[MACE-MPA-0 (machine-learned potential)] monoclinic In₆P₅As in Cm, no. 8: Voigt–Reuss–Hill shear modulus = 17.82 GPa, Hill-averaged Young's modulus = 48.08 GPa